Task: estimate the DFT (r2SCAN) result for a freestanding sheet of GaSe (ε$_{biax}$ = +2.25% in plane).
Answer: ionization energy 5.95 eV